DFT results

hydroxylated α-cristobalite SiO₂(101) with 4.9 single silanols per nm², reaction O-Hf(C5H5)(NMe2)2* + NH3 → O-Hf(C5H5)(NH2)(NMe2)* + HNMe2 (co-reactant's ligand exchange; following O-H* + HfCp(NMe2)3 → O-Hf(C5H5)(NMe2)2* + HNMe2; the grafted Hf is bonded to one O of the surface), A = 1.63 nm² per surface cell | transition-state theory on RPBE//r²SCAN+rVV10 (remark: r2SCAN+rVV10 missed its lab check on barriers; a higher saddle may lie on the way; a lower path may exist) | log10[k(300 °C)/s⁻¹], starting from the adsorbed state -0.9 | log10[k(400 °C)/s⁻¹], starting from the adsorbed state 1.1
L12 Al3Zr(111) with one adsorbed F atom per cell, 116 Å² surface cell | r²SCAN | mean Al-F nearest-neighbour distance for bonds between added atoms and the substrate 1.80 Å | mean Zr-F nearest-neighbour distance for bonds between added atoms and the substrate 2.29 Å
polar Pca2₁ Hf₀.₅Zr₀.₅O₂ with cation-site fractions of 3.12% Sc and 3.12% Ta, σ = 0, Hf₁₅Zr₁₅ScTaO₆₄ SQS (one configuration), homogeneous P reversal through P4_2/nmc | LDA (remark: the same calculation in r2SCAN+rVV10 missed its lab check; real films switch at far lower fields) | intrinsic Ec from the steepest slope of the path (forward) 14.7 MV/cm | Ec,int from the path's maximum slope, backward direction 14.9 MV/cm
freestanding (001)-oriented tetragonal HfO₂ (P42/nmc) thin film with a thickness of 6 cation layers, 2 adsorbed NH₃ per face per 25 Å² surface unit cell, indices based on a 3.6 × 3.6 × 5.2 Å unit cell | LDA on r²SCAN+rVV10 geometries (remark: not checked against measurements; it may have no barrier to the lower form; sensitive to the arrangement of H; only metastable) | absolute value of the vacuum-level discontinuity across the film 0.01 eV
amorphous InGaZnO4, Ga atom (bonded to 4 O; 3.73 Å from the defect) at an O vacancy holding two H (charge +2; as one H on metal and a hydroxyl; the missing O was bonded to 1 In and 2 Ga; nearest metals Ga at 1.9 Å, Ga at 2.1 Å, In at 2.3 Å, Zn at 2.9 Å and Zn at 3.1 Å) | r²SCAN (remark: such values missed their lab check; a learned potential made the glass; includes a lasting rearrangement of the glass; the sign means little, as η is near 1) | C_Q(⁷¹Ga) -6.8 MHz | quadrupolar asymmetry parameter ηQ 0.90
O substituting for N in a stack of orthorhombic Hf₀.₅Zr₀.₅O₂ sandwiched between TiN(111) electrodes, in the electrode, 1.2 Å from interface 1, coordinated by 6 Ti, 6.3×10¹³ cm⁻² | r²SCAN (remark: one site in one model; the oxide holds a little charge at the Fermi level; only its sign was checked against measurements) | shift in electron barrier height (positive if the EWF increases) 0.01 eV
bare Ru(0001) versus amorphous Si3N4 with 4.3 F and 4.3 NH per nm², initial uptake of tricarbonyl(trimethylenemethane)ruthenium after the inhibitor aniline (100 Pa; a layer with a one-molecule gap in each cell wherever it stays), gas-phase precursor at a pressure of 10 Pa | transition-state theory on optB88-vdW//r²SCAN+rVV10 (no better than guessing on published processes) (remark: r2SCAN+rVV10 missed its lab check on sticking probabilities; first steps on ideal surfaces, not a film's selectivity; one patch of a glass that a learned potential made; the limits are for a further step that takes 1 s or no time; the slab has a lower form; this approach missed its lab check on selectivity; uptake on Ru(0001) may be too high; uptake on fluorinated Si3N4 may be too low) | lower limit of log10 of the uptake rate on Ru(0001) over that on fluorinated Si3N4 (250 °C) 10.9 | lower limit of log10 of the uptake rate on Ru(0001) over that on fluorinated Si3N4 (350 °C) 9.9 | upper limit of log10 of the uptake rate on Ru(0001) over that on fluorinated Si3N4 (250 °C) 13.4 | upper limit of log10 of the uptake rate on Ru(0001) over that on fluorinated Si3N4 (350 °C) 12.7
fluorine interstitial (F_i) in amorphous Ga-Zn oxide with Ga:Zn = 1:5, site where it relaxes to a fluoride ion in the -1 charge state, d(F–Zn) = 2.01, 2.09, 2.14 Å, EF = EC, μ_F = ½E(F₂) | r²SCAN (remark: a learned potential made the glass; not checked against measurements; one site in one model) | energy of formation for charge state -1 -3.32 eV